Simulation summary

| Compound | Space group | observed | Functional | Remark | Result |
|---|---|---|---|---|---|
| CIn | Fm3̄m | - | MACE-MPA-0 (machine-learned potential) | - | modulus of rigidity (Hill average) 37.33 GPa; polycrystalline Young's modulus (Hill) 99.60 GPa; C11 153.5 GPa; C12 73.08 GPa; C44 35.53 GPa; VRH Poisson's ratio 0.334 |
| SnSi5 | P3m1 | - | GGA-PBE | - | modulus of rigidity (Hill average) 52.03 GPa; polycrystalline Young's modulus (Hill) 126.5 GPa; C11 148.8 GPa; C12 39.21 GPa; C13 32.27 GPa; C33 163.2 GPa |
| half-Heusler BiNiSc | - | - | r²SCAN | - | modulus of rigidity (Hill average) 60.61 GPa; polycrystalline Young's modulus (Hill) 151.0 GPa; C11 186.8 GPa; C12 54.90 GPa; C44 57.30 GPa |
| ordered AgSe₀.₅Te₀.₅ | R3̄m | - | PET-OMat-S (machine-learned potential) | - | modulus of rigidity (Hill average) 17.22 GPa; polycrystalline Young's modulus (Hill) 47.43 GPa; C11 83.82 GPa; C12 47.48 GPa; C13 59.35 GPa; C33 82.12 GPa |
| BaS2 | C2/c | - | GGA-PBE | - | modulus of rigidity (Hill average) 14.27 GPa; polycrystalline Young's modulus (Hill) 37.81 GPa; VRH Poisson's ratio 0.325; aggregate compressional wave velocity V_P 3.861 km/s; speed of sound (shear waves, polycrystal) 1.966 km/s; θ_D from elastic constants 210.6 K |
| Hf₇Nb₂ | P6̄m2 | - | PET-MAD-S 1.6 (machine-learned potential) | - | modulus of rigidity (Hill average) 54.01 GPa; polycrystalline Young's modulus (Hill) 138.2 GPa; C11 198.6 GPa; C12 79.67 GPa; C13 44.14 GPa; C33 207.9 GPa |
| Ga₅N₆Sc | Cm | - | GFN1-xTB (tight binding) | - | modulus of rigidity (Hill average) 40.30 GPa; polycrystalline Young's modulus (Hill) 106.9 GPa; VRH Poisson's ratio 0.326; aggregate compressional wave velocity V_P 5.404 km/s; speed of sound (shear waves, polycrystal) 2.744 km/s; θ_D from elastic constants 396.1 K |
| GeNiPdSi | Pm | - | PET-OMat-S (machine-learned potential) | - | modulus of rigidity (Hill average) 53.23 GPa; polycrystalline Young's modulus (Hill) 141.4 GPa |
| MnFeNi4Pd2 | P-4m2 | - | PET-OMat-S (machine-learned potential) | - | modulus of rigidity (Hill average) 76.23 GPa; polycrystalline Young's modulus (Hill) 197.8 GPa; C11 219.2 GPa; C12 137.7 GPa; C13 129.3 GPa; C33 231.0 GPa |
| Cd₂HgSeTe₂ | I4̄m2 | - | PET-OMAD-S (machine-learned potential) | - | modulus of rigidity (Hill average) 12.36 GPa; polycrystalline Young's modulus (Hill) 33.87 GPa; C11 65.11 GPa; C12 26.86 GPa; C13 38.77 GPa; C33 50.70 GPa |
| Pt₅Sr₂Zn₅ | Amm2 | - | PET-OMAD-S (machine-learned potential) | - | modulus of rigidity (Hill average) 40.95 GPa; polycrystalline Young's modulus (Hill) 109.7 GPa |
| RhPtCo3Al10 | Pm | - | MACE-MPA-0 (machine-learned potential) | - | modulus of rigidity (Hill average) 66.87 GPa; polycrystalline Young's modulus (Hill) 172.2 GPa |
| ordered Sr₀.₅Ba₀.₅Mg₂Sb₂ | P2/m | - | PET-OMat-S (machine-learned potential) | - | modulus of rigidity (Hill average) 23.83 GPa; polycrystalline Young's modulus (Hill) 58.86 GPa; VRH Poisson's ratio 0.235; aggregate compressional wave velocity V_P 4.049 km/s; speed of sound (shear waves, polycrystal) 2.383 km/s; θ_D from elastic constants 247.6 K |
| Zn4S3Se | P3m1 | - | GGA-PBEsol | - | modulus of rigidity (Hill average) 32.71 GPa; polycrystalline Young's modulus (Hill) 85.86 GPa; C11 123.7 GPa; C12 58.82 GPa; C13 45.49 GPa |
| B₃InP₄ | P4̄3m | - | RPBE+D3 | doubtful | modulus of rigidity (Hill average) 75.14 GPa; polycrystalline Young's modulus (Hill) 186.2 GPa; C11 202.8 GPa; C12 77.12 GPa; C44 84.67 GPa; VRH Poisson's ratio 0.239 |
| ordered Sn₁.₅Ge₁.₅N₄ | Pm | - | SevenNet-l3i5+D3(BJ) (machine-learned potential) | - | modulus of rigidity (Hill average) 40.80 GPa; polycrystalline Young's modulus (Hill) 107.6 GPa |
| BeHg₄Te₅ | Imm2 | - | MACE-MPA-0+D3(BJ) (machine-learned potential) | - | modulus of rigidity (Hill average) 14.32 GPa; polycrystalline Young's modulus (Hill) 38.64 GPa; VRH Poisson's ratio 0.349; aggregate compressional wave velocity V_P 2.874 km/s; speed of sound (shear waves, polycrystal) 1.384 km/s; θ_D from elastic constants 145.6 K |
| ordered SnS₁.₂₅Se₀.₂₅Te₀.₅ | Cm | - | PET-OMAD-S (machine-learned potential) | - | modulus of rigidity (Hill average) 18.99 GPa; polycrystalline Young's modulus (Hill) 48.10 GPa |
| Si | Ia3̄ | Si (Fd-3m): shear modulus = 66.5 GPa, Poisson's ratio = 0.279; Si (diamond, Fd-3m): Young's modulus = 169 GPa (298 K, in the (111) plane) | r2SCAN+rVV10 | doubtful | modulus of rigidity (Hill average) 73.09 GPa; polycrystalline Young's modulus (Hill) 174.2 GPa; C11 193.3 GPa; C12 44.53 GPa; C44 72.23 GPa; VRH Poisson's ratio 0.192 |
| In₄O₈Si | C2/m | - | MACE-MPA-0 (machine-learned potential) | - | modulus of rigidity (Hill average) 39.58 GPa; polycrystalline Young's modulus (Hill) 104.5 GPa; VRH Poisson's ratio 0.320; aggregate compressional wave velocity V_P 5.093 km/s; speed of sound (shear waves, polycrystal) 2.621 km/s; θ_D from elastic constants 365.7 K |
| ordered Si₁.₅Ge₀.₅C | P3m1 | - | MACE-MPA-0 (machine-learned potential) | - | modulus of rigidity (Hill average) 35.85 GPa; polycrystalline Young's modulus (Hill) 97.32 GPa; C11 248.0 GPa; C12 87.25 GPa; C13 55.49 GPa; C33 162.0 GPa |
| wurtzite CdTe | P6₃mc | CdTe (F-43m): shear modulus = 14.2 GPa, Young's modulus = 36.5 GPa | PBE+D3 | - | modulus of rigidity (Hill average) 12.59 GPa; polycrystalline Young's modulus (Hill) 34.16 GPa; C11 57.50 GPa; C12 33.78 GPa; C13 27.08 GPa |
| H₆K₂Pt | Fm3̄m | - | MACE-MPA-0 (machine-learned potential) | - | modulus of rigidity (Hill average) 9.28 GPa; polycrystalline Young's modulus (Hill) 24.50 GPa; C11 36.94 GPa; C12 15.46 GPa; C44 8.42 GPa; VRH Poisson's ratio 0.320 |
| ordered Pb₃SnSe₃.₅Te₀.₅ | Pm | - | PET-OMAD-S (machine-learned potential) | - | modulus of rigidity (Hill average) 22.14 GPa; polycrystalline Young's modulus (Hill) 57.47 GPa; VRH Poisson's ratio 0.298; aggregate compressional wave velocity V_P 3.129 km/s; speed of sound (shear waves, polycrystal) 1.679 km/s; θ_D from elastic constants 182.6 K |